{"compound": "Nb3O6N", "space_group": "Imm2", "method": "r2SCAN meta-GGA", "D_calc [g/cm3]": 4.74, "formation energy with respect to competing phases [meV per atom]": 70, "energy of cohesion [eV per atom]": 6.66}